Computed values

compound, symmetry, case, functional, result
AsP3Te6, "Cm, monoclinic", -, PET-MAD-S 1.6+D3(BJ) (machine-learned potential), bulk modulus B0 23 GPa
BaCuNiGa, R3m, on the lattice of BaIrNiGa, HSE06, calculated energy gap 0.00 eV
Si3Ge2Sn, I-4m2, -, r2SCAN, calculated energy gap 0.38 eV
Ga6InP7, "R3m, rhombohedral", +2% isotropic strain within the (0001) plane, PBEsol, lowest optical-branch frequency at the BZ center (negative for an imaginary mode) 40.29 cm⁻¹